Computed values

Task: estimate the DD-r2SCANH with spin-orbit coupling result for Sr3Sc4O9 in R3.
Answer: Eg^dir − Eg (DD-r2SCANH) 0.05 eV

Task: estimate the DD-r2SCANH with spin-orbit coupling result for Ag2B2Se3S in C2.
Answer: Eg^dir − Eg (DD-r2SCANH) 0.02 eV

Q: What does DD-r2SCANH give for MgAl2SiN4 in I-42m?
A: The Eg^dir − Eg (DD-r2SCANH) is 0.20 eV.

Q: What does DD-r2SCANH with spin-orbit coupling give for Rb2PbO2 in P-1?
A: The Eg^dir − Eg (DD-r2SCANH) is 0.00 eV.